monoclinic Rb2CuCoCl6 (space group #12) / r²SCAN+U / magnetic moment: 0.20 μB per atom
triclinic C18H32CuN2O16 (space group #2) / r²SCAN+rVV10 / magnetic moment: 0.01 μB per atom
La4AlSn3 (space group Pmm2) / r²SCAN / magnetic moment: 0.00 μB per atom
tetragonal V2Ga5 (space group #127) / r²SCAN / magnetic moment: 0.00 μB per atom
orthorhombic TlZnPuS3 (space group #63) / r²SCAN+rVV10 / magnetic moment: 0.83 μB per atom
monoclinic Ca2CrRhO6 (space group #14) / r²SCAN+U / magnetic moment: 0.10 μB per atom
tetragonal Fe3B2 (space group #127) / r²SCAN / magnetic moment: 1.44 μB per atom
orthorhombic CsCoPu2S4 (space group #63) / r²SCAN / magnetic moment: 0.00 μB per atom
monoclinic Ba2GdPaO6 (space group #12) / r²SCAN / magnetic moment: 0.70 μB per atom
Sr6Mn2RuO12 (space group C2/m) / r²SCAN+U / magnetic moment: 0.19 μB per atom
CeS (space group Fm-3m) / r²SCAN / magnetic moment: 0.00 μB per atom
monoclinic Tl2MnUTe4 (space group #10) / r²SCAN+rVV10 / magnetic moment: 0.88 μB per atom
Cr2AsP (space group Pmmn) / r²SCAN / magnetic moment: 0.00 μB per atom
orthorhombic Na2AgPbF8 (space group #65) / r²SCAN / magnetic moment: 0.00 μB per atom
tetragonal Y2TaRuSi2 (space group #115) / r²SCAN / magnetic moment: 0.00 μB per atom
tetragonal CsAmTe4 (space group #125) / r²SCAN+rVV10 / magnetic moment: 0.00 μB per atom
monoclinic Sr(VO)2(PO4)2·4H2O (space group #9) / r²SCAN+U / magnetic moment: 0.07 μB per atom
orthorhombic TiNbNi (space group #70) / r²SCAN / magnetic moment: 0.07 μB per atom
monoclinic Cs2Rb2RhO4 (space group #12) / r²SCAN / magnetic moment: 0.00 μB per atom
EuPd (space group Cmcm) / r²SCAN / magnetic moment: 0.00 μB per atom
orthorhombic TiMnFe (space group #74) / r²SCAN / magnetic moment: 1.06 μB per atom
monoclinic Co(HSeO3)2·2H2O (space group #14) / r²SCAN+U+rVV10 / magnetic moment: 0.18 μB per atom
tetragonal Y5Ni2Zn (space group #140) / r²SCAN / magnetic moment: 0.04 μB per atom
orthorhombic ordered V3Ga0.5Al0.5 (space group #38) / r²SCAN / magnetic moment: 0.00 μB per atom
orthorhombic LiUSn2S5 (space group #36) / r²SCAN+rVV10 / magnetic moment: 0.00 μB per atom
monoclinic Cu2PdF6 (space group #15) / r²SCAN / magnetic moment: 0.00 μB per atom
triclinic KAgAuBr6 (space group #1) / r²SCAN+rVV10 / magnetic moment: 0.11 μB per atom
tetragonal Zr2MnAg (space group #123) / r²SCAN / magnetic moment: 0.51 μB per atom
tetragonal Rb2PdF5 (space group #123) / r²SCAN / magnetic moment: 0.00 μB per atom
monoclinic TlMnVF6 (space group #5) / r²SCAN+U / magnetic moment: 0.78 μB per atom
cubic Tl2MgVF6 (space group #225) / r²SCAN+U / magnetic moment: 0.30 μB per atom
tetragonal Fe2IrSi (space group #99) / r²SCAN / magnetic moment: 1.26 μB per atom